Simulation summary

Q: What does r²SCAN give for polar orthorhombic (Pca21) Hf0.5Zr0.5O2 with Sn on 6.25% of the cation sites and uncompensated vacancies on 3.12% of the O sites (stress-free, one quasi-random Hf15Zr15Sn2O62 cell) (remark: not checked against measurements)?
A: The lattice constant a is 5.290 Å, the lattice constant b is 5.037 Å and the lattice constant c is 5.096 Å.

Q: What does HSE06 on r2SCAN geometries give for an O atom (bonded to 2 In, 1 Ga and 1 Zn; 3.03 Å from the defect) at an O vacancy holding one H (charge -1; as H on metal; the missing O was bonded to 1 In, 1 Ga and 2 Zn; nearest metals Ga at 1.7 Å, Zn at 1.9 Å, In at 2.4 Å, Zn at 2.5 Å and Ga at 3.5 Å) in amorphous InGaZnO4 (cooled at 3 K/ps) (remark: such values missed their lab check; a learned potential made the glass; it may ionize in a larger cell; metals trap two of the electrons, and in HSE06 such forms are almost never as stable as charge +1)?
A: The quadrupole coupling C_Q of ¹⁷O is -2.21 MHz.

Task: estimate the scalar-relativistic PBE0 result for an isolated pair of neutral Mg and La atoms (lowest electronic state found, head-on collision, by centre-of-mass energy) (remark: not checked against measurements).
Answer: distance of closest approach (at 1 eV) 2.359 Å, distance of closest approach (at 3 eV) 2.110 Å, distance of closest approach (at 10 eV) 1.748 Å, distance of closest approach (at 30 eV) 1.426 Å, distance of closest approach (at 100 eV) 1.055 Å and distance of closest approach (at 300 eV) 0.779 Å

Task: estimate the scalar-relativistic r2SCAN result for a free pair of neutral oxygen and cesium atoms (spin treatment: unrestricted, state: lowest found).
Answer: expectation value of S² (1.1 Å apart) 0.75, expectation value of S² (1.2 Å apart) 0.75, expectation value of S² (1.3 Å apart) 0.75, expectation value of S² (1.4 Å apart) 0.75, expectation value of S² (1.5 Å apart) 0.75 and expectation value of S² (1.6 Å apart) 0.75

Task: estimate the GGA-PBEsol result for β-MoGe$_2$ (space group I4/mmm) (crystal structure from r2SCAN).
Answer: product ρλ of resistivity and mean free path (constant mean free path, along a) 51.5 ×10⁻¹⁶ Ω m², product ρλ of resistivity and mean free path (constant mean free path, along c) 25.2 ×10⁻¹⁶ Ω m² and product ρλ of resistivity and mean free path (constant mean free path, from the conductivity's mean over directions) 38.2 ×10⁻¹⁶ Ω m²

Task: estimate the r²SCAN result for an In atom (bonded to 5 O; 3.97 Å from the defect) at an O vacancy (charge 0; the missing O was bonded to 1 In, 1 Ga and 1 Zn; nearest metals Ga at 1.5 Å, In at 1.7 Å, Zn at 2.0 Å, Ga at 3.1 Å and Zn at 3.5 Å) in amorphous oxide with a metal composition of In:Ga:Zn = 2:1:1 (remark: not checked against measurements; a learned potential made the glass; with the core hole its sign may differ).
Answer: initial-state In 1s binding-energy shift (relative to its element's mean in the defect-free film) -0.17 eV and initial-state In 1s binding-energy shift (relative to the same atom without the defect) 0.04 eV

Task: estimate the r²SCAN result for H$_\text{i}$–C$_\text{O}$ in monoclinic ZrO$_2$ (ground-state configuration in each charge state) (remark: not checked against measurements).
Answer: lowest principal value of the elastic dipole (positive if it expands the crystal) (charge +1, Fermi level at the valence band top) -0.1 eV, middle principal value of the elastic dipole (positive if it expands the crystal) (charge +1, Fermi level at the valence band top) 5.8 eV and highest principal value of the elastic dipole (positive if it expands the crystal) (charge +1, Fermi level at the valence band top) 8.7 eV

Q: What does transition-state theory on optB88-vdW//r2SCAN+rVV10 give for the reaction OH* + EtOH → OEt* + H2O (EtOH = ethanol) on non-crystalline TiO$_2$ with 4.1 surface OH groups per square nanometer (surface cell area 1.46 nm², p = 10 Pa) (remark: not checked against measurements; one patch of a glass that a learned potential made)?
A: The Arrhenius activation energy of desorption of the gaseous product (250 °C) is 0.58 eV and the log10 of the rate constant of desorption of the gaseous product in s⁻¹ (250 °C) is 10.4.

Q: What does RPBE give for an ordered alloy formed by replacing 1 out of every 16 Si atoms with Sb in Si (space group Fd$\bar{3}$m) (electrically neutral F$\bar{4}$3m cell of Si$_{15}$Sb, tensile test along [111], fully relaxed apart from the imposed strain)?
A: The true tensile stress (at 15% tensile strain) is 13.8 GPa, the true tensile stress (at 17.5% tensile strain) is 13.9 GPa, the true tensile stress (at 18.8% tensile strain) is 13.7 GPa, the true tensile stress (at 19.4% tensile strain) is 13.6 GPa, the true tensile stress (at 19.7% tensile strain) is 13.4 GPa and the true tensile stress (at 20% tensile strain) is 13.3 GPa.

Q: What does DD-RSH-CAM give for B on Si's site in HfSiO4 (space group I41/amd) (remark: the carriers may be the host's own; a charge may not be stable; this method missed its lab check)?
A: The transition level above valence band (+2/+1) is 1.51 eV, the transition level below conduction band (+2/+1) is 7.35 eV, the transition level above valence band (+1/0) is 2.13 eV and the transition level below conduction band (+1/0) is 6.73 eV.

Task: estimate the rev-vdW-DF2 result for adsorbed WO$_2$F on W(110).
Answer: shortest bond from adsorbate W to surface W 2.60 Å, shortest bond from adsorbate O to surface W 2.05 Å, W-F bond length within the adsorbate 1.90 Å and longest W-O bond length within the adsorbate 2.25 Å

Q: What does GGA-PBEsol give for the 4-formula-unit perovskite SrTiO$_3$ cell containing 2 Y in place of Ti and 1 vacant O site (0 K clamped monodomain response, lowest-energy atomic arrangement found, zero-stress geometry in Pm, axes a$_{pc}$ ≤ b$_{pc}$ ≤ c$_{pc}$) (remark: the same calculation in r2SCAN+rVV10 missed its lab check; omits the quantum motion that keeps real SrTiO3 non-polar)?
A: The mean static permittivity is 21.6, the static permittivity along a is 25.4, the static permittivity along b is 22.6 and the static permittivity along c is 16.9.

Task: estimate the r²SCAN result for Be$_\text{Si}$ in alpha-quartz SiO$_2$ (space group P3$_2$21) (ground-state configuration in each charge state) (remark: the spin is unsure; depends on the cell's size; not checked against measurements).
Answer: lowest principal value of the elastic dipole (positive if it expands the crystal) (charge 0) -9.2 eV, middle principal value of the elastic dipole (positive if it expands the crystal) (charge 0) 4.4 eV and highest principal value of the elastic dipole (positive if it expands the crystal) (charge 0) 9.8 eV

Task: estimate the HSE06 result for a dangling bond on a Ga atom back-bonded to two As and one O, near the interface between Al$_2$O$_3$ and GaAs(001) terminated by Ga (0.5 Å into the GaAs from interface 2, the lower cation-terminated (001) face of GaAs against Al2O3, total charge +1, reaction: Ga-H + H in a bond of the channel → bare Ga + H2) (remark: one path at one site in one model; the bonds that change differ from those named; not checked against measurements).
Answer: energy of the transition state relative to the neutral dangling bond alone, H2 in the gas and a hole at the valence edge of GaAs 0.45 eV and energy of the final state relative to the neutral dangling bond alone, H2 in the gas and a hole at the valence edge of GaAs -0.71 eV

Q: What does r2SCAN+rVV10 on r2SCAN geometries give for an interstitial Ca impurity in hydrogenated silicon carbonitride dielectric (amorphous SiCN:H, [H] = 39 at.%) (charge state +2, E$_F$ at midgap, averaged over the lowest-energy site of each cell) (remark: not checked against measurements; the glass is a bond-switching model; the glass settled further in some cells)?
A: The solution energy (against bulk Ca) is -0.03 eV and the solution energy (against a free Ca atom) is -2.27 eV.

Q: What does scalar-relativistic r2SCAN give for a free pair of neutral bromine and rhodium atoms (spin treatment: unrestricted, state: lowest found)?
A: The net number of unpaired spins (0.45 Å apart) is 0.00, the net number of unpaired spins (0.5 Å apart) is 0.00, the net number of unpaired spins (0.6 Å apart) is 0.00, the net number of unpaired spins (0.7 Å apart) is 0.00, the net number of unpaired spins (0.8 Å apart) is 0.00 and the net number of unpaired spins (0.9 Å apart) is 0.00.

Q: What does r2SCAN ΔSCF on r2SCAN+rVV10 geometries give for a surface Co atom (bonded to 7 Si, and to O of the adsorbate; 0.7 Å below the adsorbate-free surface's top heavy atom) beside intact adsorbed HCHO on CoSi$_2$(111) (bare, Si-Co-Si termination) (at a coverage of 0.91/nm²) (remark: its lab check passed, but had no case like this)?
A: The core-level Co 2p3/2 binding-energy shift (relative to the substrate's own line) is -0.39 eV, the initial-state part of the Co 2p3/2 shift (relative to the substrate's own line) is -0.21 eV and the final-state (screening) part of the Co 2p3/2 shift (relative to the substrate's own line) is -0.18 eV.

Task: estimate the rev-vdW-DF2 result for NO on the N/Ti-terminated (100) surface of TiN.
Answer: shortest bond from adsorbate N to surface Ti 1.86 Å, shortest bond from adsorbate O to surface Ti 2.01 Å and N-O bond length within the adsorbate 1.30 Å

Q: What does rev-vdW-DF2 on r2SCAN+rVV10 geometries give for the reaction B-N + H2 → B-H + H-N of one molecule with one B-N bond in a-SiBCN (8 at.% H, Si$_{28}$B$_{24}$N$_{54}$C$_8$H$_{10}$ supercell) (at one 1.44 Å bond picked for a low product, with the attacked B bonded to 2 N and 1 C, and the leaving N to 1 H and 2 B at angles of 104° and 114° to the bond) (remark: not checked against measurements; the glass is a bond-switching model; this glass's gap and easiest reactions may be those of defects)?
A: The energy of the molecule beside the bond before it reacts (relative to the free gas and the empty glass) is 0.06 eV.

Q: What does r²SCAN give for an O atom (bonded to 3 In and 1 Zn; 3.30 Å from the defect) at an O vacancy (charge 0; the missing O was bonded to 2 In and 1 Zn; nearest metals Zn at 1.7 Å, In at 1.7 Å, In at 2.1 Å, In at 3.2 Å and In at 3.4 Å) in amorphous InZnO_x (In/Zn = 1/1) (remark: not checked against measurements; a learned potential made the glass; with the core hole its sign may differ)?
A: The initial-state O 1s binding-energy shift (relative to its element's mean in the defect-free film) is 0.00 eV and the initial-state O 1s binding-energy shift (relative to the same atom without the defect) is 0.03 eV.

Task: estimate the HSE06 result for Mo$_\text{B}$ in cubic BAs (space group F$\bar{4}$3m).
Answer: zero phonon line (electron capture at charge +1) 1.23 eV, relaxation energy (electron capture at charge +1) 0.08 eV, mean phonon energy (electron capture at charge +1) 53 meV, lower bound on the Huang Rhys factor (electron capture at charge +1) 1.5, classical barrier to nonradiative capture (electron capture at charge +1) 4.01 eV and emission peak if radiative (electron capture at charge +1) 1.15 eV

Task: estimate the RPBE on r2SCAN geometries result for substitutional rhodium on an tantalum site in a-Ta$_{50}$N$_{32}$O$_{18}$ (site average) (remark: not checked against measurements; a learned potential made the glass; some hops differ from the host atom's; sites were chosen for an easy hop of the host's atom).
Answer: binding energy to a neighbouring Ta vacancy (positive if they attract) -0.10 eV

Task: estimate the rev-vdW-DF2//r2SCAN+rVV10 result for the reaction Ru(chd)(CO)3 → Ru(chd)(CO)2* + CO (neutral ligand's displacement; chd = 1,3-cyclohexadiene) on hydroxylated m-HfO$_2$($\bar{1}$11), OH_t = 2.3 nm⁻² and OH_br = 2.3 nm⁻² (t = terminal, br = bridging) (surface cell area 1.31 nm²) (remark: not checked against measurements).
Answer: activation barrier (from the adsorbed state) 1.28 eV, transition-state energy (relative to the separated reactants) 0.54 eV, reverse barrier (from the adsorbed products) 0.24 eV and overall barrier (largest rise from any state to a later one, desorption included) 1.28 eV

Task: estimate the r2SCAN ΔSCF on HSE06 geometries result for an Al atom (bonded to 5 O at 1.78 to 1.97 Å; 1.7 Å from the defect's centre; 3.0 Å into the amorphous Al2O3 from the interface) at an O vacancy (charge +2; 3.1 Å into the amorphous Al2O3 from the interface) in a stack of a-ZrO$_2$-coated a-Al$_2$O$_3$ (remark: atoms' shifts narrowly missed their lab check; one small model of the interface; includes a wider rearrangement of the stack; atoms move off their sites; the defect has rebonded away from its first site; the frozen core made Al's shifts 12% off in test molecules).
Answer: core-level Al 2p binding-energy shift (relative to the same atom without the defect) 1.10 eV